Crystal & Theory & Remark & Adsorption energy ΔE$_{ads}$ (exothermic negative) [eV] & ΔE$_f$ (vs. SiH$_4$(g), HBr(g), H$_2$(g)) [eV] \\
\hline
SiH$_3$Br adsorbate on NbSi$_2$(10$\bar{1}$2), Si-terminated & RPBE//rev-vdW-DF2 & the same calculation in rev-vdW-DF2 missed its lab check & -0.23 & -0.91 \\